First-principles data

When a neutral Ga-on-Cr antisite in Cr2FeGaN (P4/mmm) (30-atom cell, from the pure elements) is calculated with r2SCAN+rVV10 (remark: doubtful: the cells may differ in a second way, such as a distortion that only some of them made, so their differences needn't come from the stated change), the defect formation energy is 1.55 eV. We ran HSE06 on a neutral vacant carbon site in CCuNb2 MAX phase (32-atom cell, from the pure elements) (remark: doubtful: it includes the strain energy of another functional's geometry) and found that its defect formation energy is 2.73 eV. We ran MGGAC on a neutral vacant strontium site in GeSe3Sr (C2/m, monoclinic) (30-atom cell) and found that its net spin moment of the cell is 1.989 μB and its largest spin moment on one atom is 0.216 μB. When selenium incorporated on the oxygen sublattice (next to 4 Y) in MoO12Y6 (R-3, rhombohedral) (1 in 36) is calculated with HSE06 (remark: doubtful: the cell isn't fully relaxed), the calculated widest gap near the Fermi level is 2.705 eV and the calculated gap between filled and empty levels is 2.705 eV. When a neutral vacant silver site (5-fold site) in Ag3Ba2MgSn4 (P-4m2, tetragonal) (30-atom cell, from the pure elements) is calculated with SG4 (remark: doubtful: it includes the strain energy of another functional's geometry), the defect formation energy is 1.02 eV. We ran EV93 on the K2PdS2(100) surface (Pbam, orthorhombic) (6.8 Å film) and found that its ionization potential is 2.24 eV. When scandium incorporated on the titanium sublattice in GeNbTi (P4/nmm, tetragonal) (1 in 8) is calculated with PET-OMat-S (machine-learned potential), the substitution energy is 0.72 eV. When Al3CoNi3 (Imm2, orthorhombic) is calculated with rMS-RPBEl, the net moment is 0.20 μB per atom.